Calculated properties

- exchange reaction ZrF4(g) + TiCl4(g) → ZrClF3(g) + TiCl3F(g): ωB97X-D3(BJ) Zr-F distance (reacting bond in the first reactant) 1.90 Å, Zr-F Mayer bond order (reacting bond in the first reactant) 0.92, Hirshfeld charge on the Zr in the first reactant 1.06 e, Ti-Cl distance (reacting bond in the second reactant) 2.16 Å, Ti-Cl Mayer bond order (reacting bond in the second reactant) 1.20, Hirshfeld charge on the Ti in the second reactant 0.42 e